Q: What does r2SCAN on r2SCAN+rVV10 geometries give for a surface Hf atom (bonded to 6 O, and to N of the adsorbate; 1.9 Å below the adsorbate-free surface's top heavy atom) beside reacted Hf(NEtMe)4 (turned into C12H33HfN4 (with H from the slab, on Hf and O)) on (1̄11) face of monoclinic-phase HfO₂ hydroxylated to 2.3 terminal and 2.3 bridging OH nm⁻² with 2.3 coadsorbed H₂O nm⁻² (θ = 0.76 nm⁻²) (remark: other products may be lower)?
A: The ground-state Bader charge of Hf is 2.65 e and the Bader charge on core-ionised Hf, counting the hole's positive charge is 2.75 e.

Task: estimate the HSE06 ΔSCF on r2SCAN geometries result for vanadium incorporated on the Si sublattice paired with Sc incorporated on the Si sublattice in 4H-SiC (4H polytype, charge 0, on the Si site with 4 C at 1.88 to 1.89 Å and the Si site with 4 C at 1.89 to 1.90 Å, atom: C with 1 V at 1.83 Å, 2 Si at 1.87 Å and 1 Sc at 2.15 Å, 1.8 Å from the defect) (remark: such values missed their lab check).
Answer: C 1s BE shift referenced to the same crystallographic site in the pristine host -0.38 eV and C 1s BE shift referenced to the mean over C sites in the pristine host -0.40 eV

Task: estimate the ωB97X-D3(BJ) result for gaseous GaMe3(py)⁺ (doublet, cation of: trimethyl(pyridine)gallium).
Answer: minimum Ga–C distance between central atom and ligand 1.947 Å, center-to-ligand d_max(Ga–C) 2.429 Å, Ga–N distance 2.036 Å, smallest C–Ga–C bond angle 98 °, widest C–Ga–C angle 138 ° and smallest C–Ga–N bond angle 95 °

Task: estimate the DFT (PBEsol) result for the band of the Si-O stretch of O bonded to Hf and Si (mixed with the Hf-O stretch of O bonded to Hf and Si; one mode per cell) at the reacting site before the step O-HfCl3* + H2O2 → O-HfCl2(OOH)* + HCl (earlier: HfCl4 binds at O-H and loses Cl as HCl) on α-cristobalite SiO2(101) with 4.9 single silanols per nm² (1.6 nm² cell) (remark: such values missed their lab check in r2SCAN+rVV10).
Answer: harmonic frequency 1009 cm-1

Q: What does optB88-vdW//rev-vdW-DF2 give for SiCl₄ on EtCp-covered Ni/Si-terminated NiSi(111) (1.9 EtCp per nm²) (cell cross-section 1.54 nm^2) (remark: the same calculation in rev-vdW-DF2 missed its lab check on clean surfaces)?
A: The surface binding energy of the adsorbate, Eb (negative if bound) is -0.62 eV.

Task: estimate the ωB97M-V/SMD//B3LYP-D4 result for the aqueous cleavage of the Si-O bond of Si(CH3)2-O in the ring Si(CH3)2O(SiH2O)3 (a cluster model of a low-k organosilicate) by OH⁻ (3 further explicit waters, etchant at 1 mol/L, associative path) (remark: this method missed its lab check).
Answer: electronic energy of the reactant complex relative to the isolated reactants -33.3 kJ/mol, TS1 electronic energy relative to the free reactants (Si-O bond forms) -3.3 kJ/mol, E_elec rel. to isolated reactants (INT, adduct) -35.4 kJ/mol, Eel(TS2, Si–O cleavage) − Eel(separated reactants) -27.9 kJ/mol and electronic energy of the exit-channel complex relative to the separated-reactant asymptote -77.6 kJ/mol

Q: What does DFT (r2SCAN) give for a •N≡Si2Ga dangling bond with an added F, near the interface of Si₃N₄ on polar-face GaN (depth 1.4 Å in a-Si₃N₄ from interface 1 with the Ga face (0001) of GaN) (remark: one site in one model; the site was built around H, so may be tight; a lower structure may be missing; not checked against measurements)?
A: The energy gained by binding F, relative to interstitial F 4.7 Å into a-Si₃N₄, for EF at the centre of the GaN gap is -1.97 eV and the energy gained by binding F, relative to interstitial F 4.7 Å into a-Si₃N₄, for EF at the GaN conduction-band edge is -4.33 eV.

Q: What does r2SCAN with half a core hole give for an O atom (neighbours Ga at 1.88 Å (which has 4 O), Ga at 2.00 Å (5 O), In at 2.18 Å (5 O), In at 2.28 Å (5 O); 2.24 Å from the defect) at an O vacancy (charge 0; the missing O was bonded to 3 In; nearest metals In at 1.7 Å, In at 2.1 Å, In at 2.4 Å, Ga at 2.9 Å and Ga at 3.5 Å) in non-crystalline InGaZnO₄ formed by cooling at 3 kelvin per picosecond (convolved with a 1 eV broadening function, energies calibrated on the observed peak of ZnO) (remark: not checked against measurements; a learned potential made the glass)?
A: The O K-edge XANES peak height (absolute cross section, peak 1 of 2) is 0.97 Mb and the O K-edge XANES peak height (absolute cross section, 2nd of 2 peaks) is 1.06 Mb.

Q: What does LC-ωPBE + transition-state theory with a kT/h prefactor give for the •Si≡O3 defect near the interface of SiO₂ on Si-strained Si₀.₇₅Ge₀.₂₅(110) (4.3 Å into the amorphous SiO2 from interface 2, total charge 0, reaction: Si• + HCl → Si-Cl + H) (remark: one path at one site in one model; an end point may not be fully relaxed; a higher saddle may be missing; not checked against measurements)?
A: The log10(k_forward [s⁻¹]), ZPE included, at 125 °C is -2.2, the log10(k_forward [s⁻¹]), ZPE included, at 400 °C is 4.2, the log10 k_−1 (k_−1 in s⁻¹, reverse step, ZPE-corrected) at 125 °C is -15.9 and the log10 k_−1 (k_−1 in s⁻¹, reverse step, ZPE-corrected) at 400 °C is -3.9.

Task: estimate the rev-vdW-DF2//r2SCAN+rVV10 result for the etch step Cl(g) → Cl (on its neighbour Si), with none of the surface's bonds parted (the first reaction of Cl• near the Si-Si back bond of (*Si)2SiF2; once the site has reacted with 1 F2) on Si(100)-(2×1), with one F on each dimer atom (1.18 nm² cell) (remark: r2SCAN+rVV10 missed its lab check on barriers; a barrierless path may exist; a lower path may exist; another bond may react more easily; its electronic state is in doubt; semilocal DFT tends to lower or remove radicals' barriers; the etchant has already bound at the start; the path was followed in a higher electronic state; the saddle covers only part of the step; the saddle may be that of another motion).
Answer: Eb,rev 0.07 eV

Q: What does RPBE ΔSCF on r2SCAN+rVV10 geometries give for a C atom (bonded to O and W; one of 3 alike) of intact adsorbed W(CO)6 on bare W(110) surface (θ = 0.88 nm⁻²) (remark: its lab check passed, but had no case like this; partly dissociated, with a bond stretched by over 18%; at best metastable, as a reacted form is lower)?
A: The C 1s core-level binding energy relative to EF (calibrated against one experimental peak) is 285.84 eV.

Q: What does LAK ΔSCF on r2SCAN geometries give for the O atom (of those within 4 Å) whose 1s level changes most at an O vacancy (charge 0) in a-InGaZnO (In:Ga:Zn = 2:1:3) (remark: not checked against measurements; a learned potential made the glass; some sites may ionize in a larger cell; some sites include a lasting rearrangement of the glass)?
A: The O 1s XPS binding-energy shift from the element's mean in the defect-free film (27-site average) is -0.16 eV, the shift in O 1s core-electron binding energy (ΔCEBE) from the O average of the film without defects, minimum of 27 sites is -1.14 eV, the O 1s binding energy minus its mean over O atoms in the defect-free film, highest of 27 sites is 0.59 eV, the intersite spread in the chemical shift of the O 1s photoelectron binding energy (1σ, 27 sites) is 0.44 eV, the average O 1s binding energy of the 3 sites bonded to 2 In and 1 Ga minus the average for O in the defect-free film is -0.04 eV and the average O 1s binding energy of the 4 sites bonded to 2 In and 2 Zn minus the average for O in the defect-free film is -0.37 eV.

Q: What does LAK on r2SCAN geometries give for a Zn atom (bonded to 4 O; 3.49 Å from the defect) at an O vacancy holding one H (charge +1; as H on metal; the missing O was bonded to 4 Zn; nearest metals Zn at 1.9 Å, Zn at 2.0 Å, Zn at 2.1 Å, Zn at 2.7 Å and Zn at 3.4 Å) in amorphous In-Zn oxide (In:Zn = 1:3) (remark: such values missed their lab check; a learned potential made the glass)?
A: The ⁶⁷Zn quadrupolar coupling constant C_Q is -19.7 MHz.

Q: What does rev-vdW-DF2 give for the fragmentation of adsorbed CH₃N(CH₂)CH₂CH₂N(CH₃)CH₃ into CH₃N(CH₃)CH₂CH₂NCH₃ and CH₂ adspecies on Al-terminated NiAl(100) (remark: this method missed its lab check; the program warned about an electronic state)?
A: The activation energy (Ea) relative to the adsorbed reactant state is 1.00 eV.

Task: estimate the hybrid DFT (HSE06) result for the (P(Si)–N(O)) defect complex in ZrSiO₄ (space group I4₁/amd, #141) (ground-state configuration in each charge state) (remark: the supercell may bias an open shell's anisotropy; not checked against measurements).
Answer: lowest principal value of the force dipole tensor at defect charge q = +1, Fermi level at the top of the valence band (positive when it dilates the crystal) -2.2 eV, middle of the three eigenvalues of the elastic dipole P, charge state q = +1, Fermi level pinned at the VBM, P > 0 for expansion 0.0 eV and largest principal elastic dipole component, q = +1, Fermi level referenced to and set at the VBM (positive sign for lattice dilation) 3.3 eV

Q: What does r2SCAN+rVV10 give for H-covered Ag(111) at a coverage of 4.6 H atoms/nm², starting from the clean surface (0.86 nm^2 surface supercell)?
A: The mean q_Bader of added H (fcc hollow, bonded to 3 Ag) is -0.23 e and the mean H–Ag bond distance for H adsorbed in an fcc hollow and coordinated to 3 Ag is 1.905 Å.

Q: What does HSE06 on r2SCAN geometries give for Hf-doped Zn₂SnO₄ (P₄₁₂₂), 6.25% Hf_Zn, 1.5×10²¹ cm⁻³ (neutral dopant in a periodic supercell, site coordinated by 6 O, undoped r2SCAN lattice parameters, site symmetry 2, without SOC) (remark: not checked against measurements; another form is close in energy, and other methods may prefer it)?
A: The penetration of the Fermi level into the conduction band of the impurity-free host with as many electrons in a uniform positive background is 2.069 eV.

Task: estimate the r2SCAN+rVV10 result for a free-standing (011) slab of monoclinic (P21/c) ZrO₂ with 8 cation layers (replacement of 3 O by 2 N at an areal density of 1 per 38 Å² on each face) (remark: not checked against measurements; the k-mesh can miss a band edge).
Answer: mean electron affinity χ of the two faces, referenced to the bulk conduction band minimum 1.18 eV

Q: What does ωB97M-V//ωB97X-D3(BJ) give for gaseous YCl2(thf) (name: dichloro(tetrahydrofuran)yttrium) (remark: not checked against measurements)?
A: The adiabatic electron affinity (AEA) with the anion as a loose complex of fragments is 0.58 eV.

Q: What does DFT (r2SCAN) give for an O atom (bonded to 2 In, 1 Ga and 1 Zn; 3.59 Å from the defect) at an O vacancy holding one H (charge -1; as H on metal; the missing O was bonded to 3 In and 1 Zn; nearest metals In at 1.6 Å, In at 2.0 Å, Zn at 2.1 Å, In at 2.7 Å and In at 3.4 Å) in a-InGaZnO (In:Ga:Zn = 5:1:3) (remark: not checked against measurements; a learned potential made the glass; it may ionize in a larger cell; metals trap two of the electrons, and in HSE06 such forms are almost never as stable as charge +1; without the cell's charged background, about 0.2 eV higher per unit of positive charge; with the core hole its sign may differ)?
A: The initial-state chemical shift of the O 1s binding energy from its mean in the defect-free film is -0.07 eV and the O 1s binding energy shift in the initial-state approximation, relative to the same atom without the defect is -0.04 eV.

Q: What does optB88-vdW//rev-vdW-DF2 give for the reaction Ta(HN(CH3)2)(N(CH3)2)3N* → Ta(N(CH3)2)3N* + HN(CH3)2* on N-terminated ε-TaN(10-11) (remark: the same calculation in rev-vdW-DF2 missed its lab check)?
A: The activation energy (Ea) relative to the adsorbed reactant state is 0.20 eV.

Q: What does harmonic transition-state theory on r2SCAN+rVV10//rev-vdW-DF2 give for the reaction Ru(PhEt)(chd)* → Ru(PhEt)* + chd* on Ru(10-15) precovered with 5.9 O per nm² (1.69 nm² cell, PhEt: ethylbenzene, chd: 1,3-cyclohexadiene) (remark: the same calculation in rev-vdW-DF2 missed its lab check on clean surfaces' barriers; a bond is so stretched that an adsorbate may be little more than its pieces; the layer rearranges into a higher form than its reference, and a lower one may exist; the barrier may be far too high, as the path may not begin at the reactant's lowest pose; the search may have missed a lower arrangement of the layer; only an estimate, as no saddle converged; may be too fast, as any rise to the separated fragments isn't counted)?
A: The base-10 logarithm of the forward reaction rate constant in s⁻¹ at 200 °C is 3.1, the base-10 logarithm of the forward reaction rate constant in s⁻¹ at 300 °C is 5.1 and the base-10 logarithm of the forward reaction rate constant in s⁻¹ at 400 °C is 6.6.

Q: What does ωB97M-V//r2SCAN+rVV10 give for Ti(NMe2)4 adsorbed on bare β-Si3N4(0001) (0.67 intact molecules per nm²) (remark: not checked against measurements; the surface is metastable, as it has a lower form; at best metastable, as a reacted form is lower in r2SCAN+rVV10)?
A: The adsorption energy, negative when adsorption is favourable is -5.90 eV.

Task: estimate the DFT (r2SCAN) result for Bi diffusion via vacancies in TaSi₂ (space group P6₂22, #180) (substitutional on the Si site, paired with V_Si) (remark: this method missed its lab check).
Answer: diffusion activation energy at constant vacancy concentration 0.48 eV